Q: What does DFT (LDA) give for a two-layer WSSe stack with atomic planes S, W, Se, Se, W, S from bottom to top, in AbA AbA stacking (ε_biaxial = +2%, registry given bottom first, anions in caps) (remark: not checked against measurements)?
A: The ΔE relative to AbA BcB stacking is 66.57 meV per unit cell and the interlayer spacing d (between the facing atomic planes) is 3.823 Å.